DFT results

AlN, Y–vacancy defect pair (Y_{Al}–V_{Al}), charge -1, spin 1, about Cs symmetry, nucleus: Al with 4 N at 1.87 to 1.89 Å, 1.88 Å from the atom with the most spin, mean of 2 alike / DFT-HSE06 (remark: the isotropic part lacks core polarization) / ²⁷Al isotropic hyperfine coupling constant: -11.6 MHz / b(²⁷Al) = (A∥ − A_iso)/2: 0.80 MHz
θ-Al₂O₃, F–Hf defect pair (F_{O}–Hf_{Al}), charge -1, spin 1/2, on the O site with 3 Al at a mean 1.83 Å and the Al site with 6 O at a mean 1.93 Å, about C1 symmetry, nucleus: Al with 5 O at 1.85 to 2.03 Å, 2.86 Å from the atom with the most spin / DD-PBE0 on HSE06 geometries (remark: the isotropic part lacks core polarization) / ²⁷Al isotropic hyperfine coupling constant: 257 MHz / b(²⁷Al) = (A∥ − A_iso)/2: 14.5 MHz